Calculated properties

homogeneous gas reaction in which ScCl3 and GeH4 swap ligands to yield ScHCl2 and GeH3Cl by collision-limit rate theory on PW6B95-D3(BJ)//ωB97X-D3(BJ) (remark: not checked against measurements; no saddle was found, and the real rate may be far lower) → upper bound on log10(k∞/cm³ molecule⁻¹ s⁻¹) at 100 °C -29.9, upper bound on log10(k∞/cm³ molecule⁻¹ s⁻¹) at 200 °C -25.2, upper bound on log10(k∞/cm³ molecule⁻¹ s⁻¹) at 300 °C -22.1, upper bound on log10(k∞/cm³ molecule⁻¹ s⁻¹) at 400 °C -19.9
gas-phase ligand exchange Al(CH3CH(CH3)O)(CH3)2 + In(CH3)3 → Al(CH3)3 + In(CH3CH(CH3)O)(CH3)2 by collision-limit rate theory on ωB97M-V//ωB97X-D3(BJ) (remark: not checked against measurements; no saddle was found, and the real rate may be far lower) → upper bound on log10(k∞/cm³ molecule⁻¹ s⁻¹) at 100 °C -21.1, upper bound on log10(k∞/cm³ molecule⁻¹ s⁻¹) at 200 °C -18.8, upper bound on log10(k∞/cm³ molecule⁻¹ s⁻¹) at 300 °C -17.3, upper bound on log10(k∞/cm³ molecule⁻¹ s⁻¹) at 400 °C -16.2
gas-phase ligand exchange MnCp2 + AlH3 → MnHCp + AlH2Cp by collision-limit rate theory on PBE0-D3(BJ)//ωB97X-D3(BJ) (remark: not checked against measurements; no saddle was found, and the real rate may be far lower; a ground state's spin is unsure) → upper bound on log10(k∞/cm³ molecule⁻¹ s⁻¹) at 100 °C -11.2, upper bound on log10(k∞/cm³ molecule⁻¹ s⁻¹) at 200 °C -10.5, upper bound on log10(k∞/cm³ molecule⁻¹ s⁻¹) at 300 °C -10.0, upper bound on log10(k∞/cm³ molecule⁻¹ s⁻¹) at 400 °C -9.7
homogeneous gas reaction in which ScHCl2 and BH3 swap ligands to yield ScH2Cl and BH2Cl by collision-limit rate theory on r2SCAN-D4//ωB97X-D3(BJ) (remark: not checked against measurements; no saddle was found, and the real rate may be far lower; the pair may be trapped as a complex) → upper bound on log10(k∞/cm³ molecule⁻¹ s⁻¹) at 100 °C -27.2, upper bound on log10(k∞/cm³ molecule⁻¹ s⁻¹) at 200 °C -23.3, upper bound on log10(k∞/cm³ molecule⁻¹ s⁻¹) at 300 °C -20.7, upper bound on log10(k∞/cm³ molecule⁻¹ s⁻¹) at 400 °C -18.8
gas-phase formation of TaH4I and HI from TaH3I2 and H2 by protonolysis by collision-limit rate theory on CCSD(T)//ωB97X-D3(BJ) (remark: the same calculation in ωB97M-V missed its lab check on rates; no saddle was found, and the real rate may be far lower) → upper bound on log10(k∞/cm³ molecule⁻¹ s⁻¹) at 100 °C -35.5, upper bound on log10(k∞/cm³ molecule⁻¹ s⁻¹) at 200 °C -29.7, upper bound on log10(k∞/cm³ molecule⁻¹ s⁻¹) at 300 °C -25.9, upper bound on log10(k∞/cm³ molecule⁻¹ s⁻¹) at 400 °C -23.2
vapor-phase GeH2 insertion into a bond of BCl3 producing BCl2GeH2Cl by collision theory for hard spheres 5 Å across (remark: not checked against measurements; no saddle was found, and the real rate may be far lower; may be far slower at low pressure; a second search found a slower path, over a saddle) → upper bound on log10(k∞/cm³ molecule⁻¹ s⁻¹) at 100 °C -9.5, upper bound on log10(k∞/cm³ molecule⁻¹ s⁻¹) at 200 °C -9.4, upper bound on log10(k∞/cm³ molecule⁻¹ s⁻¹) at 300 °C -9.4, upper bound on log10(k∞/cm³ molecule⁻¹ s⁻¹) at 400 °C -9.4
homogeneous gas reaction in which Ti(CH3)3F and Al(CH3)3 swap ligands to yield Ti(CH3)4 and Al(CH3)2F by collision-limit rate theory on CCSD(T)//ωB97X-D3(BJ) (remark: not checked against measurements; no saddle was found, and the real rate may be far lower) → upper bound on log10(k∞/cm³ molecule⁻¹ s⁻¹) at 100 °C -13.2, upper bound on log10(k∞/cm³ molecule⁻¹ s⁻¹) at 200 °C -12.3, upper bound on log10(k∞/cm³ molecule⁻¹ s⁻¹) at 300 °C -11.7, upper bound on log10(k∞/cm³ molecule⁻¹ s⁻¹) at 400 °C -11.3
vapor-phase GeH2 insertion into a bond of TaI5 producing Ta(GeH2I)I4 by collision theory for hard spheres 5 Å across (remark: not checked against measurements; no saddle was found, and the real rate may be far lower; one step's saddle wasn't found in DFT; may be far slower at low pressure) → upper bound on log10(k∞/cm³ molecule⁻¹ s⁻¹) at 100 °C -9.6, upper bound on log10(k∞/cm³ molecule⁻¹ s⁻¹) at 200 °C -9.5, upper bound on log10(k∞/cm³ molecule⁻¹ s⁻¹) at 300 °C -9.5, upper bound on log10(k∞/cm³ molecule⁻¹ s⁻¹) at 400 °C -9.4